DFT-PBEsol predicts that Fe substituting for Co (site 1 of 2) in La2Co3 in Cmce (5.56% Fe) has an a-axis lattice constant of 4.688 Å, a b-axis length of 10.11 Å, a c of 7.660 Å, an average distance from the impurity site to the 4 nearest atoms of 2.358 Å and a per-atom volume change ΔV/V0 of 0.331 %. PBE+D3(BJ) predicts that a 2D form of rhombohedral Bi2Te2Se in R-3m (3 layers) has an EA of 4.6 eV. HSE06@PBE gives a neutral hafnium interstitial in t-HfO2 (under -3% of biaxial strain in the (001) plane, 24-atom cell) a theoretical largest Eg near the Fermi energy of 2.798 eV and a theoretical highest occupied to lowest unoccupied eigenvalue gap of 1.462 eV. When HfO2 (phase not stated) is measured, the band gap is 6.0 eV (gate oxide). DFT-PBEsol predicts that the (1 1 1) cubic intermetallic CeAl3 surface in Pm-3m (14.9 Å film) has a γ_surf of 1.3 J/m^2. HSE06@PBE gives the (1 0 0) orthorhombic Ga3Al2P4As surface in Imm2 (3.9 Å film) a theoretical minimum direct energy gap of 2.729 eV. DFT-r2SCAN gives monoclinic W2Mo2Ge3Si5 in Pm a DOS within ~0.4 eV of EF of 0.130 states/eV per atom. DFT-PBEsol gives the (1 1 0) cubic Cr surface in Im-3m (6.0 Å film) (remark: doubtful) an average nearest-neighbor distance of 2.389 Å, a film thickness t from the outermost nuclear positions of 3.860 Å and a shortest interatomic contact of 2.389 Å. MACE-MPA-0+D3(BJ) (machine-learned potential) gives monoclinic ordered Hf0.8Zr0.2S2 in C2/m (remark: without LO-TO splitting) an ω_max(Γ) of 331 cm-1. rigid-ion Morse (force field) gives the (11-20) 2H-CuAlO2 surface in P6_3/mmc (4.3 Å film) a γ_surf of 1.6 J/m^2. DFT-r2SCAN gives monoclinic SnGeSb2Te5 in Cm an a-axis lattice constant of 13.66 Å, a b-axis length of 6.170 Å and a c of 9.687 Å. DFT-PBE predicts that monoclinic Y3In2AlGa2N8 in Cm (remark: doubtful: it includes the strain energy of another functional's geometry) has a ΔEf of -0.6 eV/atom. MACE-MPA-0 (machine-learned potential) gives hexagonal intermetallic NiPt in P-6m2 a volume of 14 Å^3/atom. DFT-PBEsol predicts that mercury on the gallium site in B20 PtGa (1 in 16) (remark: doubtful: it includes the strain energy of another functional's geometry) has a substitutional energy of 1.9 eV. PET-MAD-S 1.6 (machine-learned potential) gives CdHg2STe2 in P3m1 a bulk modulus K of 43 GPa. DFT-HSE06 gives trigonal BeZn2SSe2 in P3m1 a theoretical minimum direct energy gap of 3.078 eV. PW91 predicts that the (11-20) surface of Pb3Ge2Si in P3m1 (4.5 Å film) has a γ_surf of 0.5 J/m^2. Stillinger-Weber (force field) predicts that orthorhombic ordered CdS0.5Se0.5 in Pmn2_1 has a volume of 26 Å^3/atom. DFT (LDA) predicts that C54 TiGe2 in Fddd has a DOS within ~0.2 eV of EF of 0.347 states/eV per atom. HSE06@PBE predicts that rhombohedral ordered Mg0.5Zn0.5Se in R3m has a theoretical minimum direct energy gap of 2.804 eV. rVV10 predicts that a 2D form of rhombohedral TaSTe in R3m (1 layer) has a cleavage energy of 0.5 J/m^2. MACE-MPA-0 (machine-learned potential) gives orthorhombic CdZnAl2Ga2O8 in Imm2 an isotropic aggregate VS of 3.530 km s⁻¹ and an elastic-constant Debye temperature TD of 531.9 K. DFT-PBE predicts that neutral oxygen at an interstitial site in tetragonal ordered Ge0.5Si2.5N4 in I-4 (28-atom cell) has a maximum change in position of a host atom of 0.523 Å. DFT-r2SCAN gives the (11-20) surface of MgZnTe2 in P3m1 (6.6 Å film) an average nearest-neighbor distance of 2.641 Å, a film thickness t from the outermost nuclear positions of 4.882 Å and a shortest interatomic contact of 2.571 Å. Stillinger-Weber (force field) predicts that rhombohedral Cd4HgSSe4 in R3m (remark: without LO-TO splitting) has an ω_max(Γ) of 358 cm-1.